DFT results

| formula | functional | remark | adsorption Gibbs free energy ΔG_ads(T, p) at T = 200 °C and p = 10 Pa, harmonic approximation [eV] | adsorption Gibbs free energy ΔG_ads(T, p) at T = 300 °C and p = 10 Pa, harmonic approximation [eV] | adsorption Gibbs free energy ΔG_ads(T, p) at T = 400 °C and p = 10 Pa, harmonic approximation [eV] |
|---|---|---|---|---|---|
| CH2NH adsorbed on the Al/Ni-terminated NiAl(110) surface | optB88-vdW//rev-vdW-DF2 | the same calculation in rev-vdW-DF2 missed its lab check on binding energies | 0.14 | 0.41 | 0.68 |
| adsorbed HCp on the (110) surface of CoAl terminated by both aluminum and cobalt | rev-vdW-DF2 | this method missed its lab check on binding energies | -0.61 | -0.33 | -0.04 |